DFT results

Crystal; Functional; Remark; Em(In_Ru–V_Ru) [eV]
In diffusion in bulk hcp Ru; DFT (r2SCAN); this method missed its lab check; 2.47